We ran r2SCAN on Ni6AuZn2 (C2/m) and found that its Drude plasma energy ħΩ_p is 4.60 eV, its rms Fermi velocity ⟨v_F²⟩^(1/2) is 3.12 ×10⁵ m/s, its ρλ is 10.4 ×10⁻¹⁶ Ω m², its plasma frequency along the direction where it is lowest is 4.13 eV, its largest intraband plasma frequency is 5.17 eV and its ρλ along the most favorable axis is 8.42 ×10⁻¹⁶ Ω m². When monoclinic intermetallic Mg3PtBi (No. 11) is calculated with r2SCAN, the Drude plasma energy ħΩ_p is 3.67 eV, the rms Fermi velocity ⟨v_F²⟩^(1/2) is 6.75 ×10⁵ m/s, the ρλ is 26.9 ×10⁻¹⁶ Ω m², the plasma frequency along the direction where it is lowest is 2.12 eV, the largest intraband plasma frequency is 4.39 eV and the ρλ along the most favorable axis is 19.6 ×10⁻¹⁶ Ω m². When orthorhombic manganese americium selenide (MnAmSe3) (No. 63) is calculated with r2SCAN, the Drude plasma energy ħΩ_p is 1.68 eV, the rms Fermi velocity ⟨v_F²⟩^(1/2) is 1.81 ×10⁵ m/s, the ρλ is 34.9 ×10⁻¹⁶ Ω m², the plasma frequency along the direction where it is lowest is 1.57 eV, the largest intraband plasma frequency is 1.76 eV and the ρλ along the most favorable axis is 31.8 ×10⁻¹⁶ Ω m². We ran r2SCAN+rVV10 on rhombohedral gold bismuth antimonide (Au2BiSb3) (No. 148) and found that its Drude plasma energy ħΩ_p is 4.58 eV, its rms Fermi velocity ⟨v_F²⟩^(1/2) is 7.59 ×10⁵ m/s, its ρλ is 18.9 ×10⁻¹⁶ Ω m², its plasma frequency along the direction where it is lowest is 4.57 eV, its largest intraband plasma frequency is 4.58 eV and its ρλ along the most favorable axis is 18.9 ×10⁻¹⁶ Ω m². We ran r2SCAN on cubic intermetallic Ti2WCu (No. 225) and found that its Drude plasma energy ħΩ_p is 4.54 eV, its rms Fermi velocity ⟨v_F²⟩^(1/2) is 4.01 ×10⁵ m/s and its ρλ is 9.64 ×10⁻¹⁶ Ω m². When Hf2Cr2Si2C (C2/m) is calculated with r2SCAN, the Drude plasma energy ħΩ_p is 3.10 eV, the rms Fermi velocity ⟨v_F²⟩^(1/2) is 2.97 ×10⁵ m/s, the ρλ is 16.3 ×10⁻¹⁶ Ω m², the plasma frequency along the direction where it is lowest is 2.68 eV, the largest intraband plasma frequency is 3.30 eV and the ρλ along the most favorable axis is 14.1 ×10⁻¹⁶ Ω m². We ran r2SCAN on monoclinic Y6TeSe3S2 (No. 12) and found that its Drude plasma energy ħΩ_p is 3.64 eV, its rms Fermi velocity ⟨v_F²⟩^(1/2) is 5.28 ×10⁵ m/s, its ρλ is 21.2 ×10⁻¹⁶ Ω m², its plasma frequency along the direction where it is lowest is 2.99 eV, its largest intraband plasma frequency is 4.04 eV and its ρλ along the most favorable axis is 17.5 ×10⁻¹⁶ Ω m². When cubic intermetallic Y4PdZn (No. 216) is calculated with r2SCAN, the Drude plasma energy ħΩ_p is 1.51 eV, the rms Fermi velocity ⟨v_F²⟩^(1/2) is 1.59 ×10⁵ m/s and the ρλ is 38.4 ×10⁻¹⁶ Ω m². When orthorhombic barium calcium fluoride (BaCaF5) (No. 47) is calculated with r2SCAN, the Drude plasma energy ħΩ_p is 0.82 eV, the rms Fermi velocity ⟨v_F²⟩^(1/2) is 0.74 ×10⁵ m/s, the ρλ is 58.8 ×10⁻¹⁶ Ω m², the plasma frequency along the direction where it is lowest is 0.38 eV, the largest intraband plasma frequency is 1.15 eV and the ρλ along the most favorable axis is 34.0 ×10⁻¹⁶ Ω m². We ran r2SCAN on tetragonal intermetallic V4Ni5 (No. 139) and found that its Drude plasma energy ħΩ_p is 2.50 eV, its rms Fermi velocity ⟨v_F²⟩^(1/2) is 1.67 ×10⁵ m/s, its ρλ is 14.4 ×10⁻¹⁶ Ω m², its plasma frequency along the direction where it is lowest is 2.34 eV, its largest intraband plasma frequency is 2.79 eV and its ρλ along the most favorable axis is 12.0 ×10⁻¹⁶ Ω m². When orthorhombic intermetallic SrPtZn2Sn (No. 44) is calculated with r2SCAN, the Drude plasma energy ħΩ_p is 5.02 eV, the rms Fermi velocity ⟨v_F²⟩^(1/2) is 6.63 ×10⁵ m/s, the ρλ is 14.2 ×10⁻¹⁶ Ω m², the plasma frequency along the direction where it is lowest is 4.25 eV, the largest intraband plasma frequency is 5.41 eV and the ρλ along the most favorable axis is 12.0 ×10⁻¹⁶ Ω m². We ran r2SCAN on orthorhombic barium iridium arsenide (Ba2Ir3As4) (No. 69) and found that its Drude plasma energy ħΩ_p is 1.71 eV, its rms Fermi velocity ⟨v_F²⟩^(1/2) is 1.92 ×10⁵ m/s, its ρλ is 34.2 ×10⁻¹⁶ Ω m², its plasma frequency along the direction where it is lowest is 1.36 eV, its largest intraband plasma frequency is 2.08 eV and its ρλ along the most favorable axis is 24.1 ×10⁻¹⁶ Ω m². When orthorhombic intermetallic V6Mo5Rh (No. 71) is calculated with r2SCAN, the Drude plasma energy ħΩ_p is 5.34 eV, the rms Fermi velocity ⟨v_F²⟩^(1/2) is 5.33 ×10⁵ m/s, the ρλ is 9.78 ×10⁻¹⁶ Ω m², the plasma frequency along the direction where it is lowest is 5.10 eV, the largest intraband plasma frequency is 5.68 eV and the ρλ along the most favorable axis is 8.96 ×10⁻¹⁶ Ω m². When monoclinic intermetallic La3Pt3Ga (No. 12) is calculated with r2SCAN, the Drude plasma energy ħΩ_p is 2.87 eV, the rms Fermi velocity ⟨v_F²⟩^(1/2) is 3.32 ×10⁵ m/s, the ρλ is 21.5 ×10⁻¹⁶ Ω m², the plasma frequency along the direction where it is lowest is 2.63 eV, the largest intraband plasma frequency is 3.15 eV and the ρλ along the most favorable axis is 17.8 ×10⁻¹⁶ Ω m². We ran r2SCAN on monoclinic intermetallic Sr4Mg3Zn2 (No. 12) and found that its Drude plasma energy ħΩ_p is 3.24 eV, its rms Fermi velocity ⟨v_F²⟩^(1/2) is 4.40 ×10⁵ m/s, its ρλ is 22.8 ×10⁻¹⁶ Ω m², its plasma frequency along the direction where it is lowest is 2.43 eV, its largest intraband plasma frequency is 4.26 eV and its ρλ along the most favorable axis is 14.8 ×10⁻¹⁶ Ω m². We ran r2SCAN on tetragonal intermetallic Pd7Bi2 (No. 136) and found that its Drude plasma energy ħΩ_p is 3.49 eV, its rms Fermi velocity ⟨v_F²⟩^(1/2) is 4.10 ×10⁵ m/s, its ρλ is 18.5 ×10⁻¹⁶ Ω m², its plasma frequency along the direction where it is lowest is 3.42 eV, its largest intraband plasma frequency is 3.53 eV and its ρλ along the most favorable axis is 17.7 ×10⁻¹⁶ Ω m². When orthorhombic intermetallic Pd5CuAu6 (No. 65) is calculated with r2SCAN, the Drude plasma energy ħΩ_p is 5.56 eV, the rms Fermi velocity ⟨v_F²⟩^(1/2) is 8.13 ×10⁵ m/s, the ρλ is 14.3 ×10⁻¹⁶ Ω m², the plasma frequency along the direction where it is lowest is 5.49 eV, the largest intraband plasma frequency is 5.64 eV and the ρλ along the most favorable axis is 13.6 ×10⁻¹⁶ Ω m². We ran r2SCAN on Nb2NiCu (P4/mmm) and found that its Drude plasma energy ħΩ_p is 6.63 eV, its rms Fermi velocity ⟨v_F²⟩^(1/2) is 5.65 ×10⁵ m/s, its ρλ is 6.78 ×10⁻¹⁶ Ω m², its plasma frequency along the direction where it is lowest is 5.40 eV, its largest intraband plasma frequency is 7.16 eV and its ρλ along the most favorable axis is 5.68 ×10⁻¹⁶ Ω m². We ran r2SCAN on hexagonal Cu6GeTaS8 (No. 186) and found that its Drude plasma energy ħΩ_p is 1.53 eV, its rms Fermi velocity ⟨v_F²⟩^(1/2) is 1.99 ×10⁵ m/s, its ρλ is 42.7 ×10⁻¹⁶ Ω m², its plasma frequency along the direction where it is lowest is 1.27 eV, its largest intraband plasma frequency is 1.65 eV and its ρλ along the most favorable axis is 36.8 ×10⁻¹⁶ Ω m². We ran r2SCAN on orthorhombic lanthanum gallium silicide (La3Ga2Si3) (No. 63) and found that its Drude plasma energy ħΩ_p is 2.22 eV, its rms Fermi velocity ⟨v_F²⟩^(1/2) is 3.16 ×10⁵ m/s, its ρλ is 34.9 ×10⁻¹⁶ Ω m², its plasma frequency along the direction where it is lowest is 1.90 eV, its largest intraband plasma frequency is 2.48 eV and its ρλ along the most favorable axis is 28.5 ×10⁻¹⁶ Ω m². When La4Y3MgTe8 (R-3m) is calculated with r2SCAN+rVV10, the Drude plasma energy ħΩ_p is 3.63 eV, the rms Fermi velocity ⟨v_F²⟩^(1/2) is 5.03 ×10⁵ m/s, the ρλ is 20.5 ×10⁻¹⁶ Ω m², the plasma frequency along the direction where it is lowest is 3.54 eV, the largest intraband plasma frequency is 3.80 eV and the ρλ along the most favorable axis is 18.9 ×10⁻¹⁶ Ω m². We ran r2SCAN on ScCo2Sn (Fm-3m) and found that its Drude plasma energy ħΩ_p is 3.78 eV, its rms Fermi velocity ⟨v_F²⟩^(1/2) is 5.66 ×10⁵ m/s and its ρλ is 20.0 ×10⁻¹⁶ Ω m². We ran r2SCAN on orthorhombic intermetallic Ni5In3 (No. 65) and found that its Drude plasma energy ħΩ_p is 3.82 eV, its rms Fermi velocity ⟨v_F²⟩^(1/2) is 3.53 ×10⁵ m/s, its ρλ is 13.4 ×10⁻¹⁶ Ω m², its plasma frequency along the direction where it is lowest is 3.71 eV, its largest intraband plasma frequency is 4.01 eV and its ρλ along the most favorable axis is 11.4 ×10⁻¹⁶ Ω m². When YAu2Cd (Fm-3m) is calculated with r2SCAN, the Drude plasma energy ħΩ_p is 6.72 eV, the rms Fermi velocity ⟨v_F²⟩^(1/2) is 8.65 ×10⁵ m/s and the ρλ is 9.95 ×10⁻¹⁶ Ω m².